## Cu1 Ru3 Y4 (P4/mmm)
r²SCAN results
imaginary part of the interband dielectric function at 0.5 eV: 82
imaginary part of the interband dielectric function at 0.75 eV: 48
imaginary part of the interband dielectric function at 1 eV: 30
imaginary part of the interband dielectric function at 1.25 eV: 22
imaginary part of the interband dielectric function at 1.5 eV: 18
imaginary part of the interband dielectric function at 2 eV: 16